First-principles data

| Crystal | Space group | Case | Functional | Remark | Result |
|---|---|---|---|---|---|
| Ta | Im-3m | under a constant hydrostatic pressure of 4 GPa, in shear on (112) along [-1-11], other stresses relaxed, stress and strain counted from the hydrostatic state | r2SCAN | past the first instability in r2SCAN | ε_⊥ (normal to the slip plane) at shear strain γ = 17.5% 0.9 %; ε_⊥ (normal to the slip plane) at shear strain γ = 19.3% 1.0 %; ε_⊥ (normal to the slip plane) at shear strain γ = 21% 1.2 %; ε_⊥ (normal to the slip plane) at shear strain γ = 22.8% 1.4 %; ε_⊥ (normal to the slip plane) at shear strain γ = 24.5% 1.6 % |
| (101)-oriented α-cristobalite SiO2 with a single-silanol surface concentration of 4.9 × 10¹⁴ cm⁻² | - | O atom (in Cl3HHfLaO2; bonded to Hf and La) of the adsorbed product of the step La-O-H* + HfCl4 → La-O-HfCl3* + HCl (earlier: LaCp3 binds at O-H and loses Cp as CpH, then H2O replaces the grafted group's Cp with OH, releasing CpH (twice)), 0.61 nm⁻² coverage | r²SCAN+rVV10 | the product may have lower forms | length of the O–Hf bond 1.83 angstrom; length of the O–La bond 2.37 angstrom; z coordinate relative to the highest non-hydrogen atom of the slab without adsorbate 0.4 angstrom |
| HfBr4 adsorbed on Si(100)-(2×1), with one OH and one H on each dimer, and every OH on the same side of the row | - | coverage 0.85 per nm², intact | HSE06-D3//r²SCAN+rVV10 | not checked against measurements | adsorption energy, defined as E(adsorbate/surface) − E(surface) − E(free adsorbate) -1.37 eV |
| monoclinic InGaZnO4 | P2/m | V_Zn–V_O center, no cation disorder, lowest-energy defect geometry at each charge | HSEsol | not checked against measurements | relaxation volume for q = +1, E_F at the VBM 1.1 Å³; defect relaxation volume in charge state +1 at E_F = E_CBM 4.7 Å³ |
| the reaction CHCHCHCHCH* → CHCHCCHCH* + H* on Si-terminated C49-TiSi2(021) (axes a < c < b) | - | - | rev-vdW-DF2 | this method missed its lab check; the barrier may be too low, as DFT didn't follow the whole path | barrier height from the adsorbed reactant to the transition state 0.25 eV |
| AlN(0001), with NH2 on three in four of the top Al atoms and NH3 on the rest, after replacing 9.0 NH2 per nm² by Br | - | 1.00 nm² cell | r²SCAN+rVV10 | a rebuilt layer, which a real surface needn't reach; the polar slab has an unscreened field | ⟨q_Bader⟩ before modification, surface Al sites taking up 1 added Br 2.50 e; mean Bader charge of surface Al bonded to 1 added Br, after modification 2.48 e; ⟨d(Al–N)⟩ of the intact back bonds before modification for surface Al bonded to 1 of the added Br atoms 1.898 angstrom; mean bond distance from surface Al carrying 1 added Br to its back-bonded N neighbours, intact bonds, after modification 1.883 angstrom |
| Mg/Ta co-substituted wurtzite AlN with cation-site fractions of 25% Mg and 12.5% Ta | - | (0001) film with ε_xx = ε_yy = +2% in the film plane, one Al30Mg12Ta6N48 SQS supercell, all dipoles reversed together via the layered hexagonal structure | HSE06 on r²SCAN+rVV10 geometries | - | theoretical bandgap (at the transition state) 1.67 eV |
| reaction cyclo[C(CH3)CH2CH2CHCH]* → MeCpH* + H* on Ru(0001) | - | MeCpH: 1-methylcyclopentadiene | harmonic transition-state theory on rev-vdW-DF2 | this method missed its lab check on barriers | log10(k_f/s⁻¹) at 200 °C 10.3; log10(k_f/s⁻¹) at 300 °C 10.8; log10(k_f/s⁻¹) at 400 °C 11.3; lg(k_rev/s⁻¹) at 300 °C, site-normalised, unit coverages 5.8 |
| orthorhombic Al6Re | Cmcm | - | r2SCAN | not checked against measurements | total Fermi surface area, summed over both spins 10.7 Å⁻²; average carrier speed at the Fermi level 6.07 ×10⁵ m/s; Fermi-level DOS per atom 0.198 states/(eV atom) |
| CH2NH on the Ni/Si-terminated NiSi(010) surface (b < a < c setting) | - | - | optB88-vdW//rev-vdW-DF2 | the same calculation in rev-vdW-DF2 missed its lab check on binding energies | adsorption Gibbs free energy ΔG_ads(T, p) at T = 200 °C and p = 10 Pa, harmonic approximation -1.05 eV; adsorption Gibbs free energy ΔG_ads(T, p) at T = 300 °C and p = 10 Pa, harmonic approximation -0.78 eV; adsorption Gibbs free energy ΔG_ads(T, p) at T = 400 °C and p = 10 Pa, harmonic approximation -0.50 eV |
| reaction Ir(Cp)* → Ir(cyclo[CCHCHCHCH])* + H* on Ir(211) | - | - | RPBE//rev-vdW-DF2 | - | barrier height from the adsorbed reactant to the transition state 0.78 eV |
| non-crystalline In–Ga–Zn oxide with [In]:[Ga]:[Zn] = 5:1:3 | - | In atom (bonded to 5 O; to 6 O without the defect; 3.20 Å from the defect) at interstitial H (charge -1; as a hydroxyl; nearest metals Zn at 2.6 Å, In at 2.8 Å, In at 2.9 Å, In at 3.1 Å and In at 3.1 Å) | r2SCAN | such values missed their lab check, which had only other elements; a learned potential made the glass; metals trap two of the electrons, and in HSE06 such forms are almost never as stable as charge +1; includes a lasting rearrangement of the glass | nuclear quadrupole interaction constant C_Q(¹¹⁵In) -325 MHz; quadrupole asymmetry parameter η 0.37 |
| polar orthorhombic (Pca21) HfO2 with Al on 6.25% of the cation sites and compensating vacancies on 1.56% of the O sites | - | (111) layer strained biaxially by -1%, random alloy modelled by a single Hf30Al2O63 SQS, no domain walls, long axis as 1 and polarization direction as 3, fluorite taken as the nonpolar reference | r2SCAN | not checked against measurements | elastic stiffness C44 78 GPa; elastic stiffness C55 57 GPa; elastic stiffness C66 105 GPa |
| gas-phase dissociative ionization e⁻ + EtCHO → CH2CH2CHO + H⁺ + 2 e⁻ | - | parent molecule: propanal | r²SCAN-D4//ωB97X-D3(BJ) | - | thermochemical onset at 0 K 17.68 eV |
| gas-phase reaction Si(CH3)3(OCH3) + cyclo[OSiH2OSiH2] → Si(CH3)3(OSiH2OSiH2OCH3) | - | second reactant: a molecular model of a siloxane ring of two Si; surface modeled: silica | transition-state theory with Eckart tunneling on ωB97M-V//ωB97X-D3(BJ) | not checked against measurements | log₁₀ reaction probability per collision (100 °C, high-pressure limit) -10.4; log₁₀ reaction probability per collision (200 °C, high-pressure limit) -9.7; log₁₀ reaction probability per collision (300 °C, high-pressure limit) -9.1; log₁₀ reaction probability per collision (400 °C, high-pressure limit) -8.7 |
| Pca2_1 HfO2 (011) slab in vacuum (8 cation layers) | - | top and bottom surfaces each losing 2 O per 37 Å² cell and gaining 2 F per O lost, polar direction c | r²SCAN+rVV10 | not checked against measurements; the k-mesh can miss a band edge | electron affinity χ of the positively poled surface, referenced to the bulk conduction band minimum 3.79 eV; electron affinity (EA) based on the bulk conduction band edge, on the face with negative polarisation charge 5.74 eV |